According to DFT-HSE06, ThSe [Pm-3m, cubic] has a mean density of states in a window of roughly ±0.2 eV centred on EF of 0.283 states/eV per atom and an average band velocity magnitude at EF of 9.406 10⁵ m/s.